crystal & symmetry & system & functional & result \\
\hline
orthorhombic ordered ZnGa$_{0.5}$Al$_{1.5}$ & Pmmm, #47 & at p = 3 GPa & SCAN & average DOS within approximately ±0.2 eV of the Fermi level 0.352 states/eV per atom \\
Al3Nb3N8 & Pm & - & DFT-PBEsol & m$_{h}$* (harmonic average over directions) 1.262 m₀ \\